[HSE06] monoclinic Hg2CdC3N6 (C2/m) (remark: doubtful: the cell and its end members may not have kept one structure): E_mix (ref. CdCN2 and HgCN2, both R-3m) = -0.277 meV per atom